First-principles data

HSE06 gives Ti4Ir3RhSb4 (P-43m) (remark: doubtful: it includes the strain energy of another functional's geometry) an energy of mixing from TiRhSb and TiIrSb in the F-43m structure of 0.050 meV/atom.